First-principles data

compound, symmetry, method, result
BaPbBiTaO6, R3, HSE06 with spin-orbit coupling, HSE06 single-axis weight of the spin polarisation at the bottom of the conduction band 50 %; conduction-band-edge spin splitting calculated with HSE06 222 meV; Eg (HSE06+SOC) 2.85 eV; single-axis spin fraction at the valence band edge in HSE06 77 %; HSE06 spin splitting at the valence band maximum 6 meV; Rashba spin-orbit coupling parameter at the bottom of the conduction band in HSE06 1.26 eV Å
HC(NH2)2SnBr3, #38, HSE06 with spin-orbit coupling, HSE06 single-axis weight of the spin polarisation at the bottom of the conduction band 99 %; conduction-band-edge spin splitting calculated with HSE06 75 meV; conduction-band ΔSO (HSE06+SOC) 0.496 eV; Eg (HSE06+SOC) 1.01 eV; single-axis spin fraction at the valence band edge in HSE06 64 %; HSE06 spin splitting at the valence band maximum 19 meV
defect chalcopyrite CdGa2Te4, I-4, HSE06 with spin-orbit coupling, HSE06 single-axis weight of the spin polarisation at the bottom of the conduction band 50 %; overall uniaxial spin fraction at the conduction band minimum in HSE06 50 %; HSE06 VBM valley splitting 0.000 meV; Eg^dir − Eg (HSE06+SOC) 0.00 eV
α-HIO3, -, HSE06 with spin-orbit coupling, HSE06 single-axis weight of the spin polarisation at the bottom of the conduction band 100 %; conduction-band-edge spin splitting calculated with HSE06 179 meV; Eg (HSE06+SOC) 4.55 eV; HSE06 spin splitting at the valence band maximum 31 meV; Rashba spin-orbit coupling parameter at the bottom of the conduction band in HSE06 0.85 eV Å; overall uniaxial spin fraction at the conduction band minimum in HSE06 100 %
K3InSbAs, #26, HSE06 with spin-orbit coupling, HSE06 single-axis weight of the spin polarisation at the bottom of the conduction band 98 %; conduction-band-edge spin splitting calculated with HSE06 0.000 meV; Eg (HSE06+SOC) 0.37 eV; single-axis spin fraction at the valence band edge in HSE06 98 %; HSE06 spin splitting at the valence band maximum 0.000 meV; Rashba spin-orbit coupling parameter at the bottom of the conduction band in HSE06 0.29 eV Å
Cu6Hg3As4S12, R3, HSE06 with spin-orbit coupling, HSE06 single-axis weight of the spin polarisation at the bottom of the conduction band 50 %; conduction-band-edge spin splitting calculated with HSE06 0.000 meV; Eg (HSE06+SOC) 1.29 eV; single-axis spin fraction at the valence band edge in HSE06 100 %; HSE06 spin splitting at the valence band maximum 1 meV; Rashba spin-orbit coupling parameter at the bottom of the conduction band in HSE06 0.06 eV Å
ordered Ga0.5Al0.5Te, #160, HSE06 with spin-orbit coupling, HSE06 single-axis weight of the spin polarisation at the bottom of the conduction band 89 %; conduction-band-edge spin splitting calculated with HSE06 6 meV; Eg (HSE06+SOC) 1.31 eV; single-axis spin fraction at the valence band edge in HSE06 50 %; HSE06 spin splitting at the valence band maximum 3 meV; Rashba spin-orbit coupling parameter at the bottom of the conduction band in HSE06 0.37 eV Å